tetragonal platinum germanide (Pt2Ge) (No. 139) was studied in r²SCAN, where its lightness in the CIE L*a*b* color space equals 82, its a* (CIELAB colour) equals 0.00, its CIE 1976 b* coordinate equals 7 and its C* (CIELAB color) equals 7.

Within r2SCAN shifted to the HSE06 gap, double perovskite IrCaSr2O6 is found to have a static index of refraction (electronic only) of 2.31, a clamped-ion dielectric permittivity ε(∞) of 5.32, a real part of the complex refractive index at 589 nm of 2.74, a long-wavelength Δn of 0.061, a birefringence at 589 nm of 0.236 and an E_onset (direct absorption, α = 1/μm) of 2.22 eV.

Within r²SCAN, Ca2Pt4Zn3Al (P-4m2) is found to have a maximum ρλ over the transport axes of 21.4 ×10⁻¹⁶ Ω m².

Within r2SCAN + SOC, C9H8BrIOSe (P21) is found to have a valence-band spin splitting of 4 meV, a magnitude of the conduction-band spin splitting of 8 meV and a linear spin-splitting coefficient of the conduction band of 0.10 eV Å.